Computed values

adsorbed AlH(CH3)2 on CoAl(110) (mixed Al/Co termination, Cl precoverage 6.6 nm⁻²), slab cell with a surface area of 0.91 nm² by rev-vdW-DF2 => net adsorbate charge (Bader partitioning of the electron density) 0.27 e, work function change upon adsorption, ΔΦ -0.05 eV, upper end of the adsorbate's harmonic vibrational spectrum 3029 cm-1
additional tantalum atom in the amorphous Al2O3 matrix, q = 0, cell-to-cell mean by DD-PBE0 on r2SCAN geometries (remark: not checked against measurements; a learned potential made the glass; an electronic state is unsure; a lower path may be missing) => diffusion barrier for 10 Å of travel starting at the global-minimum site 4.73 eV
gaseous GeCl3(hfac), name: trichloro(hexafluoroacetylacetonato)germane by binary-encounter-Bethe (BEB) theory on G0W0 levels//ωB97X-D3(BJ) (remark: not checked against measurements) => kiz (Maxwellian, Te = 2 eV) 2.6e-16 m³/s, kiz (Maxwellian, Te = 3 eV) 2.9e-15 m³/s, kiz (Maxwellian, Te = 5 eV) 2.4e-14 m³/s, kiz (Maxwellian, Te = 10 eV) 1.6e-13 m³/s
α-quartz silicon dioxide (space group P3_221), Ga_{Si}-Ga_{Si} complex, charge -1, spin 1/2, about C1 symmetry, nucleus: Ga with 4 O at 1.78 to 1.90 Å, part of the defect, 1.9 Å from the atom with the most spin by PBEsol on HSE06 geometries (remark: the isotropic part lacks core polarization) => isotropic hf interaction constant a of ⁶⁹Ga -83.6 MHz, b(⁶⁹Ga) (axial hf term, A∥ = a + 2b) 1.91 MHz
wet-etch step in which HF in water breaks the Si-O bond of the SiGe cluster model Si(GeH3)3-OH, 3 added explicit waters, c(etchant) = 1 mol/L, along the associative path by ωB97M-V/SMD//B3LYP-D4 (remark: this method missed its lab check) => relative Gibbs energy of the pre-reactive complex (25 °C, separated reactants as zero) 20.5 kJ/mol, relative Gibbs energy of the intermediate adduct (25 °C, separated reactants taken as zero) 59.5 kJ/mol, ΔG(TS2, Si–O cleavage + 2 H transfers) vs. separated reactants at 25 °C 62.0 kJ/mol, G_rel of the product complex (25 °C, reference: infinitely separated reactants) 10.1 kJ/mol
Pbca ZrO2 with 3.12% Mg cation-site substitution, 1.56% compensating O-site vacancies and 3.12% uncompensated O-site vacancies, relaxed lattice parameters and positions (zero stress), one Zr31MgO61 SQS, no configurational averaging by r²SCAN (remark: not checked against measurements) => shortest pseudocubic lattice parameter 5.044 Å, middle pseudocubic lattice parameter 5.089 Å, longest pseudocubic lattice parameter 5.255 Å
SiCl2SiCl3 bound to the Si-terminated (210) face of HfSi (unit cell with b < c < a) by rev-vdW-DF2 (remark: some starts fell apart, so it may be short-lived) => minimum adsorbate–surface Cl–Hf distance 2.73 Å, minimum adsorbate–surface Si–Hf distance 2.55 Å, longest Cl–Si bond in the adsorbed species 2.26 Å, internal Si-Si bond length of the adsorbate 2.41 Å
gas-phase reaction WOCl4 + CH3CH2OH → WO(CH3CH2O)Cl3 + HCl by ωB97M-V//ωB97X-D3(BJ) (remark: this method missed its lab check on transition metals' reaction enthalpies) => ΔHr(T = 298 K) -40.2 kJ/mol, Gibbs free energy change for the reaction at 100 °C and 1 bar -33.4 kJ/mol, Gibbs free energy change for the reaction at 200 °C and 1 bar -31.1 kJ/mol, Gibbs free energy change for the reaction at 300 °C and 1 bar -28.9 kJ/mol, Gibbs free energy change for the reaction at 400 °C and 1 bar -26.7 kJ/mol
Si0.5Ge0.5(100), with OH on each dimer's Si and H on its Ge, on alternate sides of the row, C atom (in C2H5Zn; bonded to 3 H and C) of the adsorbed product of the step O-H* + ZnEt2 → O-ZnEt* + C2H6, coverage 0.82 per nm² by PBEsol ΔSCF on r2SCAN+rVV10 geometries (remark: not checked against measurements; one random arrangement of the alloy; the product may have lower forms) => ΔEB(C 1s) versus C bonded to 3 H and C in ZnEt2 vapour -0.68 eV
amorphous In-Ga-Zn-O (In:Ga:Zn = 1:4:1), In atom (neighbours O at 2.10, 2.10, 2.12, 2.12 and 2.13 Å; nearest metal Ga at 3.23 Å; 4.43 Å from the defect) at an O vacancy holding one H (charge 0; as H on metal; the missing O was bonded to 3 Ga and 1 Zn; nearest metals Ga at 1.7 Å, Ga at 1.9 Å, Ga at 2.5 Å, Zn at 2.7 Å and Ga at 3.6 Å) by HSE06 on r2SCAN geometries (remark: a learned potential made the glass; it may ionize in a larger cell; this form is never the stable one in HSE06) => atomic s spin population ρs in the PAW sphere 0.002 electrons, p contribution to the atom's net spin in its projector augmented-wave (PAW) sphere 0.000 electrons, d contribution to the atomic spin moment inside the PAW sphere 0.000 electrons
zinc-blende gallium(III) arsenide, point defect Mo_{Ga}, spin-polarized, total moment 1 μB at charge state 0 and 0 μB at charge state -1 by HISS (remark: the spin is unsure; such barriers missed their lab check, and real ones can be far lower) => ΔEb for electron capture, q = 0 (classical, from potential energy curves along the configuration coordinate) 0.12 eV, Marcus barrier for electron capture in charge state 0 0.12 eV
α-AlF3(01-12) with a single AlF3 ad-unit, reaction Al* + 3 F* + 3 NH3(g) → Al(NH2)3(g) + 3 HF(g) at the added Al atom (originally bonded to 5 F), 1.92 nm² slab cell by HSE06-D3(BJ)//r2SCAN+rVV10 (remark: r2SCAN+rVV10 missed its lab check on which materials etch) => overall reaction energy, normalized per atom removed 6.05 eV
the reaction Ru(acac)2(CO)2* → Ru(acac)(CO)2* + acac* on Ru(0001) precovered with 12.6 Si per nm², 1.59 nm² cell, acac: acetylacetonate by harmonic transition-state theory on optB88-vdW//rev-vdW-DF2 (remark: the same calculation in rev-vdW-DF2 missed its lab check on clean surfaces' barriers; the layer has a lower arrangement that the search missed; the search may have missed a lower arrangement of the layer; the path may rise further; only an estimate, as no saddle converged; may be too fast, as any rise to the separated fragments isn't counted) => base-10 logarithm of the reactive sticking coefficient at 300 °C -3.1
reaction chd* → cyclo[CH2CHCHCHCHCH]* + H* on Ir(111) precovered with 1.9 (Cp) per nm², 1.61 nm² cell, chd: 1,3-cyclohexadiene by harmonic transition-state theory on RPBE//rev-vdW-DF2 (remark: the layer has a lower arrangement that the search missed; may be too fast, as any rise to the separated fragments isn't counted) => log10(kf/s⁻¹) at 200 °C 5.7, log10(kf/s⁻¹) at 300 °C 7.0, log10(kf/s⁻¹) at 400 °C 7.9
amorphous In-Ga-Zn-O (In:Ga:Zn = 3:1:2), Zn atom (bonded to 4 O; 3.92 Å from the defect) at interstitial H (charge -1; as H on metal; nearest metals In at 1.8 Å, Zn at 2.0 Å, Ga at 2.7 Å, In at 2.8 Å and Zn at 2.9 Å) by LAK on r2SCAN geometries (remark: such values missed their lab check; a learned potential made the glass; usually not the lowest form at this charge; includes a lasting rearrangement of the glass) => electric quadrupole interaction constant C_Q(⁶⁷Zn) -20.3 MHz
fully CH3-passivated Si(111) (one group on each first-layer atom), band of the Si-C stretch of CH3 bonded to Si (9 modes per cell), 1.2 nm² per periodic cell by rev-vdW-DF2 => intensity-weighted mean harmonic frequency 659 cm-1